C14H12CdN8S2 [C2/c, monoclinic]; r²SCAN+rVV10; DOS effective mass md* of the conduction band 7.8 m_e; effective conduction band density of states (300 K) 5.4e+20 cm^-3; energy of the next conduction band above the lowest one 0.04 eV; effective mass (holes) 12 m_e; effective hole mass for density of states calculations 11 m_e; valence band effective density of states Nv at 300 K 8.8e+20 cm^-3
LaSc(BO3)2 [R-3, rhombohedral]; r²SCAN; DOS effective mass md* of the conduction band 19 m_e; effective conduction band density of states (300 K) 2e+21 cm^-3; energy of the next conduction band above the lowest one 0.01 eV; effective mass (holes) 2.8 m_e; effective hole mass for density of states calculations 5.8 m_e; valence band effective density of states Nv at 300 K 3.5e+20 cm^-3
C12H12N10NiO4S2 [P-1]; r²SCAN+rVV10; DOS effective mass md* of the conduction band 8.5 m_e; effective conduction band density of states (300 K) 6.2e+20 cm^-3; CB1–CB2 separation within the CBM spin channel 0.21 eV; energy separation to the opposite-spin conduction band minimum 0.00 eV; effective mass (holes) 15 m_e; effective hole mass for density of states calculations 9.0 m_e
potassium uranium bromide KUBr5 [C2/c, monoclinic]; r²SCAN+U; DOS effective mass md* of the conduction band 18 m_e; effective conduction band density of states (300 K) 1.9e+21 cm^-3; CB1–CB2 separation within the CBM spin channel 0.23 eV; effective mass (holes) 18 m_e; effective hole mass for density of states calculations 8.9 m_e; valence band effective density of states Nv at 300 K 6.7e+20 cm^-3
barium silver arsenide BaAgAs [P-6m2, hexagonal]; r²SCAN+rVV10; DOS effective mass md* of the conduction band 0.083 m_e; effective conduction band density of states (300 K) 6e+17 cm^-3; energy of the next conduction band above the lowest one 0.60 eV; effective mass (holes) 0.21 m_e; effective hole mass for density of states calculations 0.41 m_e; valence band effective density of states Nv at 300 K 6.5e+18 cm^-3
CeP2O6F2 [P-3m1]; r²SCAN+rVV10; DOS effective mass md* of the conduction band 48 m_e; effective conduction band density of states (300 K) 8.3e+21 cm^-3; energy of the next conduction band above the lowest one 0.07 eV; effective mass (holes) 2.5 m_e; effective hole mass for density of states calculations 2.7 m_e; valence band effective density of states Nv at 300 K 1.1e+20 cm^-3
radium lutetium niobium oxide Ra2LuNbO6 [Fm-3m, cubic]; r²SCAN; DOS effective mass md* of the conduction band 3.4 m_e; effective conduction band density of states (300 K) 1.6e+20 cm^-3; energy of the next conduction band above the lowest one 0.00 eV; effective mass (holes) 2.1 m_e; effective hole mass for density of states calculations 6.2 m_e; valence band effective density of states Nv at 300 K 3.9e+20 cm^-3
RbPbPdF6 [Imma]; r²SCAN; DOS effective mass md* of the conduction band 3.7 m_e; effective conduction band density of states (300 K) 1.8e+20 cm^-3; CB1–CB2 separation within the CBM spin channel 0.04 eV; effective mass (holes) 2.1 m_e; effective hole mass for density of states calculations 3.2 m_e; valence band effective density of states Nv at 300 K 1.4e+20 cm^-3
gold sulfide AuS [C2/m, monoclinic]; r²SCAN+rVV10; DOS effective mass md* of the conduction band 1.2 m_e; effective conduction band density of states (300 K) 3.3e+19 cm^-3; energy of the next conduction band above the lowest one 0.35 eV; effective mass (holes) 0.53 m_e; effective hole mass for density of states calculations 0.61 m_e; valence band effective density of states Nv at 300 K 1.2e+19 cm^-3
Cu9Ti2O6(B2O5)2(BO3)2 [P-1, triclinic]; r²SCAN; DOS effective mass md* of the conduction band 14 m_e; effective conduction band density of states (300 K) 1.4e+21 cm^-3; CB1–CB2 separation within the CBM spin channel 0.01 eV; effective hole mass for density of states calculations 11 m_e; valence band effective density of states Nv at 300 K 9.3e+20 cm^-3; separation of the two highest valence bands in the VBM spin channel 0.04 eV
rubidium iron protactinium oxide RbFePaO4 [Imma, orthorhombic]; r²SCAN+U; DOS effective mass md* of the conduction band 6.4 m_e; effective conduction band density of states (300 K) 4e+20 cm^-3; CB1–CB2 separation within the CBM spin channel 0.00 eV; effective mass (holes) 37 m_e; effective hole mass for density of states calculations 28 m_e; valence band effective density of states Nv at 300 K 3.8e+21 cm^-3
C4H6N2O3 [P2_12_12_1, orthorhombic]; r²SCAN+rVV10; DOS effective mass md* of the conduction band 12 m_e; effective conduction band density of states (300 K) 9.8e+20 cm^-3; energy of the next conduction band above the lowest one 0.00 eV; effective mass (holes) 8.3 m_e; effective hole mass for density of states calculations 9.1 m_e; valence band effective density of states Nv at 300 K 6.8e+20 cm^-3